Relaxed structures from a DFT study of the aqueous equilibrium [WO3(OH)]⁻ + C7H6O3 ⇌ [WO2(C7H4O3)(OH)(H2O)]⁻; ligand, in any protonation state: salicylate

They can include metastable forms and fragments. Learned potentials proposed many of the starting structures.

A dissolved species (7 C, 7 H, 7 O and 1 W atoms, charge -1, singlet), relaxed in B3LYP-D4 in a continuum of water:
22
pbc="F F F"
W -2.488 -0.856 -0.08
O -0.473 -1.205 0.039
C 0.598 -0.459 0.279
C 1.872 -0.996 -0.009
C 3.025 -0.261 0.238
C 2.946 1.034 0.779
C 1.698 1.57 1.069
C 0.512 0.847 0.829
C -0.787 1.469 1.18
O -1.892 0.84 0.853
O -0.854 2.555 1.768
H 1.923 -2.003 -0.428
H 4 -0.697 0.006
H 3.853 1.611 0.969
H 1.617 2.573 1.492
O -1.532 0.421 -1.94
O -3.005 -1.703 1.35
O -3.94 -0.086 -0.685
O -2.457 -2.291 -1.378
H -1.71 -2.908 -1.321
H -2.164 0.52 -2.671
H -0.739 0.026 -2.338

A dissolved species (7 C, 5 H, 6 O and 1 W atoms, charge -1, singlet), relaxed in B3LYP-D4 in a continuum of water:
19
pbc="F F F"
W 1.302 1.592 -1.993
O 0.176 1.326 -0.353
C -0.255 0.287 0.371
C -1.047 0.562 1.503
C -1.532 -0.474 2.294
C -1.24 -1.811 1.979
C -0.459 -2.09 0.865
C 0.044 -1.058 0.047
C 0.876 -1.409 -1.125
O 1.366 -0.423 -1.842
O 1.121 -2.578 -1.437
H -1.269 1.605 1.739
H -2.145 -0.239 3.168
H -1.621 -2.622 2.602
H -0.22 -3.122 0.603
O 0.509 1.586 -3.542
O 3.027 1.676 -2.222
O 1.117 3.447 -1.488
H 0.25 3.745 -1.17

A dissolved species (7 C, 7 H, 7 O and 1 W atoms, charge -1, singlet), relaxed in B3LYP-D4 in a continuum of water:
22
pbc="F F F"
W 1.28 -1.244 3.257
O 1.364 1.78 -1.943
C 0.195 1.106 -1.905
C -0.664 1.198 -3.012
C -1.878 0.518 -3.01
C -2.262 -0.265 -1.909
C -1.413 -0.359 -0.813
C -0.178 0.317 -0.787
C 0.72 0.204 0.389
O 0.342 -0.53 1.365
O 1.821 0.831 0.393
H -0.358 1.809 -3.864
H -2.538 0.599 -3.879
H -3.217 -0.795 -1.914
H -1.693 -0.963 0.052
O 1.774 -2.717 2.473
O 2.499 0.165 2.849
O 1.757 -1.433 4.921
O -0.616 -1.248 3.638
H 1.826 1.596 -1.08
H 2.415 0.522 1.92
H -1.175 -1.092 2.859

A dissolved species (7 C, 7 H, 7 O and 1 W atoms, charge -1, singlet), relaxed in B3LYP-D4 in a continuum of water:
22
pbc="F F F"
W -0.498 -3.848 1.032
O -1.228 0.299 -1.788
C -0.41 1.213 -1.229
C -0.308 2.474 -1.837
C 0.522 3.447 -1.291
C 1.271 3.187 -0.13
C 1.177 1.942 0.476
C 0.342 0.938 -0.056
C 0.243 -0.383 0.581
O 0.964 -0.582 1.656
O -0.494 -1.279 0.118
H -0.89 2.668 -2.74
H 0.591 4.424 -1.776
H 1.921 3.957 0.291
H 1.754 1.723 1.375
O -0.726 -5.477 1.629
O 0.507 -3.98 -0.406
O -2.312 -3.296 0.69
O 0.376 -2.962 2.322
H -2.414 -2.401 0.326
H 0.787 -1.541 1.996
H -1.174 -0.523 -1.239

A dissolved species (7 C, 7 H, 7 O and 1 W atoms, charge -1, singlet), relaxed in B3LYP-D4 in a continuum of water:
22
pbc="F F F"
W -2.485 -0.877 -0.013
O -0.467 -1.21 0.115
C 0.601 -0.445 0.301
C 1.875 -0.985 0.022
C 3.024 -0.228 0.213
C 2.941 1.091 0.689
C 1.693 1.632 0.971
C 0.51 0.887 0.785
C -0.789 1.516 1.122
O -1.893 0.865 0.834
O -0.859 2.626 1.661
H 1.929 -2.011 -0.348
H 4 -0.668 -0.012
H 3.846 1.685 0.835
H 1.609 2.654 1.344
O -1.538 0.317 -1.935
O -2.996 -1.653 1.46
O -3.942 -0.146 -0.653
O -2.445 -2.374 -1.238
H -1.681 -2.967 -1.164
H -2.179 0.391 -2.661
H -0.755 -0.102 -2.326

A dissolved species (7 C, 5 H, 6 O and 1 W atoms, charge -1, singlet), relaxed in B3LYP-D4 in a continuum of water:
19
pbc="F F F"
W 1.995 0.285 2.039
O 0.877 -0.771 0.745
C -0.08 -0.506 -0.151
C -0.608 -1.587 -0.885
C -1.601 -1.376 -1.835
C -2.097 -0.085 -2.078
C -1.581 0.985 -1.358
C -0.573 0.799 -0.391
C -0.059 1.973 0.348
O 0.849 1.762 1.274
O -0.458 3.12 0.129
H -0.216 -2.587 -0.689
H -1.997 -2.228 -2.395
H -2.878 0.077 -2.823
H -1.953 1.997 -1.531
O 3.496 0.917 1.429
O 1.739 0.873 3.659
O 2.521 -1.486 2.599
H 2.626 -2.163 1.911

A dissolved species (7 C, 7 H, 7 O and 1 W atoms, charge -1, singlet), relaxed in B3LYP-D4 in a continuum of water:
22
pbc="F F F"
W 2.4 1.539 -1.96
O -0.006 -1.703 2.47
C -1 -1.221 1.695
C -2.323 -1.558 2.023
C -3.377 -1.082 1.248
C -3.136 -0.264 0.132
C -1.828 0.072 -0.195
C -0.743 -0.394 0.572
C 0.648 -0.032 0.213
O 0.812 0.729 -0.809
O 1.61 -0.465 0.903
H -2.502 -2.195 2.892
H -4.402 -1.353 1.515
H -3.967 0.105 -0.472
H -1.62 0.706 -1.059
O 1.851 0.544 -3.288
O 1.571 3.075 -1.892
O 4.036 2.221 -2.701
O 3.466 0.804 -0.512
H 0.847 -1.365 2.086
H 4.698 1.578 -3.004
H 2.962 0.261 0.143

A dissolved species (7 C, 7 H, 7 O and 1 W atoms, charge -1, singlet), relaxed in B3LYP-D4 in a continuum of water:
22
pbc="F F F"
W -0.531 -3.607 1.219
O -1.32 0.251 -1.692
C -0.573 1.235 -1.154
C -0.662 2.519 -1.716
C 0.093 3.563 -1.192
C 0.953 3.356 -0.101
C 1.046 2.09 0.461
C 0.292 1.013 -0.05
C 0.384 -0.325 0.548
O 1.179 -0.473 1.575
O -0.276 -1.287 0.093
H -1.332 2.673 -2.564
H 0.012 4.557 -1.64
H 1.542 4.182 0.303
H 1.708 1.911 1.309
O -0.662 -5.251 1.799
O 0.889 -2.924 2.087
O -0.353 -3.852 -0.692
O -2.024 -2.817 1.716
H -0.362 -4.771 -1.004
H 1.132 -1.466 1.873
H -1.134 -0.577 -1.179

A dissolved species with 12 outer waters (7 C, 31 H, 19 O and 1 W atoms, charge -1, singlet), relaxed in B3LYP-D4 in a continuum of water:
58
pbc="F F F"
W -1.378 -0.233 0.485
O 0.643 -0.546 0.845
C 1.677 0.271 1.032
C 2.98 -0.219 0.8
C 4.089 0.603 0.978
C 3.932 1.934 1.398
C 2.654 2.42 1.643
C 1.514 1.611 1.467
C 0.181 2.178 1.764
O -0.887 1.5 1.446
O 0.06 3.287 2.312
H 3.094 -1.253 0.47
H 5.088 0.204 0.785
H 4.803 2.578 1.533
H 2.513 3.45 1.975
O -0.373 0.95 -1.241
O -1.961 -1.065 1.91
O -2.839 0.522 -0.134
O -1.243 -1.708 -0.713
H -0.39 -1.937 -1.195
H -0.944 1.129 -2.031
H 0.51 0.686 -1.59
O -2.577 4.884 -0.538
H -2.505 4.738 0.44
H -1.662 4.974 -0.844
O 1.239 -3.103 1.658
H 1.88 -2.981 2.375
H 1.014 -2.187 1.358
O -3.749 2.634 -1.624
H -3.5 1.904 -1.01
H -3.329 3.441 -1.241
O -1.29 -3.638 2.7
H -0.369 -3.587 2.36
H -1.649 -2.754 2.464
O -1.156 -3.668 5.449
H -1.196 -4.6 5.708
H -1.203 -3.68 4.461
O 2.341 -4.119 -0.632
H 3.297 -3.964 -0.62
H 2.017 -3.804 0.249
O -2.053 1.434 -3.318
H -1.764 1.945 -4.089
H -2.712 1.997 -2.828
O -2.418 4.398 2.148
H -2.392 5.209 2.676
H -1.526 3.98 2.267
O 0.931 -2.297 -2.092
H 1.504 -2.949 -1.618
H 1.446 -1.463 -2.158
O -2.721 -1.272 -3.091
H -2.537 -0.322 -3.258
H -2.306 -1.439 -2.217
O -0.619 -2.594 -4.415
H 0.008 -2.574 -3.66
H -1.413 -2.14 -4.049
O 2.082 0.221 -2.243
H 2.363 0.601 -3.09
H 2.797 0.413 -1.615

A dissolved species with 12 outer waters (7 C, 31 H, 19 O and 1 W atoms, charge -1, singlet), relaxed in B3LYP-D4 in a continuum of water:
58
pbc="F F F"
W -0.693 0.935 -0.665
O 1.125 0.197 -0.141
C 2.316 0.728 0.096
C 3.451 -0.109 0.07
C 4.717 0.409 0.316
C 4.89 1.774 0.598
C 3.777 2.605 0.64
C 2.481 2.106 0.395
C 1.325 3.031 0.503
O 0.137 2.593 0.152
O 1.452 4.186 0.922
H 3.305 -1.169 -0.149
H 5.584 -0.257 0.287
H 5.887 2.178 0.786
H 3.89 3.666 0.868
O 0.668 1.637 -2.403
O -1.517 0.422 0.813
O -1.923 1.912 -1.471
O -0.887 -0.633 -1.724
H -0.16 -1.306 -1.856
H 0.132 1.927 -3.177
H 1.315 0.95 -2.726
O -4.562 0.885 -1.233
H -4.569 0.64 -0.282
H -3.698 1.335 -1.346
O -4.145 -0.027 1.394
H -4.438 0.389 2.218
H -3.187 0.195 1.303
O -1.206 -2.291 1.451
H -2.09 -2.585 1.113
H -1.2 -1.333 1.237
O -3.763 -2.683 0.512
H -3.674 -2.401 -0.431
H -4.045 -1.856 0.957
O 1.066 -2.397 -2.072
H 1.152 -2.788 -1.157
H 0.835 -3.132 -2.659
O 1.135 -3.272 0.457
H 0.26 -2.97 0.816
H 1.139 -4.234 0.571
O -0.411 0.742 3.395
H -0.584 -0.165 3.739
H -0.751 0.711 2.477
O -3.482 -1.592 -2.032
H -3.962 -0.755 -1.836
H -2.539 -1.32 -1.985
O 2.417 -0.255 -3.177
H 2.034 -1.064 -2.765
H 3.229 -0.082 -2.675
O -0.894 -1.91 4.144
H -1.738 -2.025 4.607
H -1.079 -2.159 3.204
O 2.291 1.219 3.641
H 1.328 1.049 3.502
H 2.615 1.501 2.772
O -1.316 2.562 -4.084
H -1.762 2.393 -3.224
H -1.68 1.897 -4.689

A dissolved species with 12 outer waters (7 C, 31 H, 19 O and 1 W atoms, charge -1, singlet), relaxed in B3LYP-D4 in a continuum of water:
58
pbc="F F F"
W 0.108 -1.499 0.427
O 0.303 2.688 -3.887
C -0.984 2.274 -3.799
C -1.923 2.811 -4.692
C -3.254 2.406 -4.626
C -3.67 1.463 -3.672
C -2.739 0.933 -2.786
C -1.389 1.325 -2.829
C -0.402 0.754 -1.876
O -0.824 -0.091 -1.023
O 0.81 1.121 -1.948
H -1.589 3.542 -5.431
H -3.978 2.83 -5.327
H -4.715 1.149 -3.626
H -3.043 0.198 -2.039
O 0.435 -2.634 -0.862
O 1.61 -0.26 0.193
O 0.761 -2.259 1.849
O -1.788 -1.884 0.681
H 0.805 2.193 -3.175
H 1.514 0.305 -0.616
H -2.276 -2.192 -0.129
O 1.699 1.604 2.123
H 1.882 2.478 1.746
H 1.858 0.952 1.39
O -3.14 -2.702 -1.531
H -3.797 -2.021 -1.744
H -2.447 -2.614 -2.231
O 1.451 -1.303 5.384
H 1.913 -0.48 5.095
H 0.541 -1.232 5.012
O -0.616 0.212 1.879
H -1.478 0.615 1.614
H 0.047 0.928 2.023
O 2.842 0.934 4.53
H 2.459 1.212 3.663
H 2.704 1.692 5.118
O 2.937 -3.207 4.166
H 2.366 -2.547 4.644
H 3.567 -3.524 4.83
O -3.197 0.492 1.08
H -2.882 -0.421 0.882
H -3.303 0.905 0.21
O 4.057 -1.653 2.21
H 3.698 -2.228 2.932
H 4.964 -1.448 2.48
O 3.914 -2.96 -0.219
H 3.99 -2.504 0.653
H 4.756 -3.425 -0.326
O -0.991 -2.501 -3.243
H -0.387 -2.495 -2.465
H -0.953 -1.597 -3.593
O -1.101 -1.094 4.305
H -0.96 -0.625 3.452
H -1.662 -0.501 4.826
O 0.585 5.486 -3.563
H 0.412 5.874 -4.433
H 0.501 4.52 -3.705

A dissolved species with 12 outer waters (7 C, 31 H, 19 O and 1 W atoms, charge -1, singlet), relaxed in B3LYP-D4 in a continuum of water:
58
pbc="F F F"
W 0.472 -1.477 1.469
O 0.867 2.885 -2.428
C 0.432 1.82 -3.149
C 0.32 1.945 -4.54
C -0.108 0.858 -5.299
C -0.424 -0.365 -4.688
C -0.304 -0.49 -3.307
C 0.119 0.593 -2.516
C 0.278 0.454 -1.046
O 0.127 -0.71 -0.545
O 0.569 1.471 -0.359
H 0.572 2.9 -5.006
H -0.194 0.964 -6.384
H -0.758 -1.212 -5.29
H -0.54 -1.434 -2.815
O -0.165 -3.016 0.928
O 2.268 -1.21 0.905
O 0.9 -1.724 3.161
O -0.942 -0.28 1.843
H 0.806 2.605 -1.463
H 2.544 -1.023 -0.039
H -1.666 -0.133 1.154
O -2.261 -4.307 2.262
H -2.859 -4.607 1.561
H -1.509 -3.892 1.786
O -3.366 -2.246 3.767
H -2.998 -2.979 3.22
H -2.585 -1.868 4.234
O 2.173 0.54 4.182
H 3.114 0.339 4.294
H 1.767 -0.309 3.9
O -4.715 -0.476 2.215
H -5.563 -0.896 2.01
H -4.232 -1.129 2.789
O 4.227 2.578 0.707
H 3.385 2.415 1.212
H 4.863 1.943 1.07
O 3.713 1.891 -1.898
H 3.894 2.175 -0.966
H 2.912 2.379 -2.156
O -1.113 -1.225 5.046
H -0.899 -1.723 5.85
H -0.374 -1.418 4.428
O -2.946 -0.098 0.157
H -3.662 -0.23 0.826
H -2.833 -0.979 -0.27
O 3.186 -0.762 -1.554
H 3.338 0.206 -1.719
H 2.552 -1.037 -2.234
O 1.857 2.196 1.965
H 1.936 1.558 2.71
H 1.336 1.754 1.259
O -0.467 5.313 -2.972
H 0.037 5.746 -3.677
H 0.023 4.484 -2.795
O -2.409 -2.642 -0.879
H -1.622 -2.829 -0.328
H -3.07 -3.286 -0.585
